First-principles data

A neutral vacant Zr site in tetragonal HfTiZr2O8 in I-42m (pure-element reservoirs, 24-atom supercell) was studied in DFT-PBE (remark: doubtful: it relaxed to a cell whose proportions differ from the given one's by over 8%), where its formation enthalpy equals 15.91 eV.

A neutral vacant Ga site (site 2 of 3) in monoclinic GaAlSb2 in Pm (pure-element reservoirs, 24-atom supercell) was studied in DFT (r2SCAN) (remark: doubtful), where its formation enthalpy equals 2.55 eV.

Within SevenNet-l3i5 (machine-learned potential), a neutral Ge vacancy (site 5 of 7) in Ge7Si3 in R3m (30-atom cell, Si-rich) is found to have a formation enthalpy of 1.42 eV.

A neutral vacant Ga site in monoclinic YIn2GaN4 in Cm (pure-element reservoirs, 32-atom supercell) was studied in DFT (LDA) (remark: doubtful: it includes the strain energy of another functional's geometry), where its formation enthalpy equals 7.24 eV.

Within DFT-PBE, a neutral Fe-on-Ge antisite (site 2 of 2) in Mn3Fe3Ge2 in Amm2 (32-atom cell, from the pure elements) (remark: doubtful) is found to have a formation enthalpy of 0.75 eV.

A neutral vanadium antisite on the Si site (next to 1 Co and 3 Ni) in rhombohedral V2CoNiSi2 in R3m (pure-element reservoirs, 24-atom supercell) was studied in LAK (remark: doubtful: it includes the strain energy of another functional's geometry), where its formation enthalpy equals 2.32 eV.

Within MACE-MPA-0 (machine-learned potential), a neutral Cu vacancy (site 2 of 3) in AuCu3Sn4 in C2 (32-atom cell, from the pure elements) is found to have a formation enthalpy of 0.43 eV.

Within DFT (LDA), a neutral Cu interstitial in SnGeSi8 in R3m (30-atom cell, from the pure elements) (remark: doubtful: it includes the strain energy of another functional's geometry) is found to have a formation enthalpy of 1.38 eV.